Computed values

hexagonal TiNiAs (P6_3/mmc) / GGA-PBEsol / bulk modulus: 118 GPa